Simulation summary

the reaction Cu(P(CH3)3)(Cp)* → Cu(cyclo[CCHCHCHCH])(P(CH3)3)* + H* on Cu(111) by harmonic transition-state theory on rev-vdW-DF2 (remark: this method missed its lab check on barriers) → lg(k_fwd/s⁻¹) at 200 °C 0.0, lg(k_fwd/s⁻¹) at 300 °C 2.2, lg(k_fwd/s⁻¹) at 400 °C 3.7, common logarithm of the reaction probability per molecule striking the surface from the gas at 300 °C -0.4
reaction Mo(C6H6)2* → Mo(C6H6)* + C6H6* on Si-terminated tetragonal MoSi2(112) precovered with 1.2 C6H6 per nm², 1.65 nm² cell by harmonic transition-state theory on RPBE//rev-vdW-DF2 (remark: an adsorbed state may be short-lived; the path may rise further; only an estimate, as no saddle converged; may be too fast, as any rise to the separated fragments isn't counted; the reactant is unbound in this method, so this means little) → lg(k_fwd/s⁻¹) at 200 °C 10.2, lg(k_fwd/s⁻¹) at 300 °C 10.5, lg(k_fwd/s⁻¹) at 400 °C 10.7
hydroxyl-covered α-Al2O3(0001) surface bearing 15.3 bridging OH groups nm⁻², reaction O-H* + (O)2TiCl2* → (O)3TiCl* + HCl (later ligand exchange; following O-H* + TiCl4 → O-TiCl3* + HCl and then O-H* + O-TiCl3* → (O)2TiCl2* + HCl; the grafted Ti is bonded to two O and one OH of the surface), 1.37 nm² cell by r2SCAN+rVV10 (remark: this method missed its lab check on barriers; a higher saddle may lie on the way; a lower path may exist; the products lie above the transition state; the saddle covers only part of the step) → activation barrier 0.46 eV, overall activation energy, largest rise from any state to a later one, with desorption included 1.11 eV
Nb_W+F_S complex, two substituents on neighbouring sites, in isolated free-standing monolayer 2H-WS2 by HSE06 hybrid DFT (remark: a lower bound, as the guest's own compounds aren't counted; not checked against measurements) → neutral defect formation energy under W-rich conditions (Nb referenced to bcc Nb, F to F2 gas) -3.76 eV, neutral defect formation energy under S-rich conditions (Nb referenced to bcc Nb, F to F2 gas) -5.14 eV